Calculated properties

wurtzite SiC was studied in PBEsol on HSE06 bands with spin–orbit coupling, where its electron mobility (directional average, 300 K) equals 1583 cm²/(V s), its basal-plane component of the electron mobility tensor at 300 K equals 1309 cm²/(V s), its electron mobility μe in the c direction at 300 K equals 2130 cm²/(V s), its average in-plane electron mobility at 300 K (strain plane) equals 1309 cm²/(V s), its 300 K electron mobility, perpendicular to the plane of strain equals 2130 cm²/(V s) and its Tr(μh)/3 at T = 300 K equals 134.5 cm²/(V s). Measurements on SiC (4H) find a hole mobility of 120 cm²/(V s) (298 K, low field, doping below 1e15 cm-3). Measurements on SiC (4H, P63mc) find an electron mobility of 1000 cm²/(V s) (in the basal plane) and an electron mobility of 0.1 m²/(V s) (along c). Measurements on SiC (hexagonal polytype, listed as wurtzite, P63mc) find an electron mobility of 400 cm²/(V s) (300 K).